| formula | space group | method | result |
|---|---|---|---|
| Y4CuIr3 | Im-3m | PET-OMAD-S (machine-learned potential) | G_VRH 35.55 GPa; polycrystalline Young's modulus (Hill) 96.89 GPa; highest phonon frequency at q = 0 for the cell used in the calculation 199.5 cm-1; E_mix (ref. YIr and YCu, both Pm-3m) -26.41 meV/atom; Voigt-Reuss-Hill Poisson ratio ν_VRH 0.363; longitudinal acoustic velocity (polycrystalline average) 3.946 km s⁻¹ |
| orthorhombic CaLaPdAu | Amm2 | HSE06 | theoretical bandgap energy 0.00 eV |